Rb2SiP4O13 (P-1) by r2SCAN meta-GGA => incompressibility 36 GPa
Sr2CeCu2Se5 (C2/m) by r2SCAN meta-GGA => 5d-projected electron count per Ce site in the occupied bands 2.2, 4f-projected electron count per Ce site in the occupied bands 1.1, centre of gravity of the occupied Ce 4f states with respect to the top of the valence band -1.06 eV, 3d-projected electron count per Cu site in the occupied bands 9.7, centre of gravity of the occupied Cu 3d states with respect to the top of the valence band -2.02 eV, 4p-projected electron count per Se site in the occupied bands 4.9